Calculated properties

Crystal  System  Theory  Remark  Result
CH3CH2CH2CH2 adsorbed on Co/Si-terminated CoSi(100)  -  optB88-vdW//rev-vdW-DF2  the same calculation in rev-vdW-DF2 missed its lab check  formation energy (against CH4(g) and H2(g)) 1.67 eV
chlorine incorporated in place of oxygen in an amorphous In-Ga-O network (In-to-Ga ratio of 1 to 1)  at an O site originally bonded to Ga at 1.88 Å, Ga at 1.90 Å, In at 2.18 Å, Fermi level at the conduction band minimum, against ½Cl2 and ½O2  HSE06 hybrid DFT  a learned potential made the glass; not checked against measurements; one site in one model; may include the glass's own relaxation  formation energy (charge +1) 2.42 eV; formation energy (charge -1) 4.01 eV
CH<sub>2</sub>C(C)CHC on O/Ru(0001) at an O precoverage of 9.8 atoms/nm²  1.02 nm² cell  rev-vdW-DF2  this method missed its lab check on clean surfaces; the layer rearranges into a higher form than its reference, and a lower one may exist  formation energy (against CH4(g) and H2(g)) 6.28 eV; change in adsorption energy from the clean surface (positive if weaker) 1.98 eV
self-trapped holes (peroxide, charge state +2) in amorphous Ga-Zn-O (Ga:Zn = 1:5)  on atoms within a few Å of an O site at the top of the valence band, originally bonded to Zn at 1.93 Å, Zn at 2.01 Å, Zn at 2.04 Å, Zn at 2.08 Å, Fermi level at the conduction band minimum, against the perfect film  r2SCAN meta-GGA  a learned potential made the glass; not checked against measurements, and a related check on crystals missed; one site in one model; the holes would rather be in the valence band  formation energy (charge +2) 3.35 eV